Simulation summary

* NH<sub>2</sub>/NH<sub>3</sub>-terminated AlN(0001) (3:1, one adsorbate on each top Al atom), surface N atom (bonded to 3 H and Al; donating an H bond to F, donating 2 H bonds to N; level with the adsorbate-free surface's top heavy atom) beside reacted XeF2 (split into Xe (with no bond to the surface), F (with no bond to the surface) and F (on Al)), adsorbed at a surface density of 1.00 × 10¹⁴ per cm²: r²SCAN ΔSCF on r²SCAN+rVV10 geometries (remark: its lab check passed, but had no case like this; the slab has an unscreened polarization field; other products may be lower) final-state (screening) contribution to the N 1s binding energy shift from the substrate line 1.33 eV